Computed values

diffusion of the pair of substitutional Si and a vacancy on Ta sites along the (0001) twin boundary in WC-type TaN was studied in RPBE (remark: not checked against measurements; not relaxed in its magnetic state), where its segregation energy relative to the same defect in bulk TaN (negative = favourable) equals -1.04 eV.